DFT results

Q: What does PBEsol give for the band of the symmetric Si-C stretch of CH3 bonded to Si (mixed with the symmetric Si-O stretch of O bonded to two Si; rock of CH3 bonded to Si; one mode per cell) at the reacting site after the step O-H* + SiMe3(NMe2) → O-SiMe3* + HNMe2 on Si(100)-(2×1), with one OH and one H on each dimer, and every OH on the same side of the row (1.2 nm² cell) (remark: the product may have lower forms)?
A: The ⟨d⟩ of the stretching bonds is 1.866 Å.

Task: estimate the PBEsol result for the band of the antisymmetric C-H stretch of CH3 bonded to C (2 modes per cell) at the reacting site after the step O-H* + Si(nPr)(OMe)3 → O-Si(nPr)(OMe)2* + MeOH on alpha-cristobalite SiO2 (101) surface carrying 4.9 × 10¹⁴ single silanols/cm² (cell covering 1.6 square nanometres) (remark: the product may have lower forms).
Answer: ⟨d⟩ of the stretching bonds 1.104 Å